Computed values

bare Ir(111), surface Ir atom (bonded to 9 Ir, and to Al of the adsorbate; level with the adsorbate-free surface's top heavy atom) beside intact adsorbed AlCl3, coverage 0.98 per nm² by PBEsol ΔSCF on r2SCAN+rVV10 geometries (remark: its lab check passed, but had no case like this) -> Ir 4f7/2 XPS peak position on a Fermi-referenced binding-energy scale calibrated with one measured line 60.33 eV, Ir 4f7/2 CLS relative to the substrate component -0.48 eV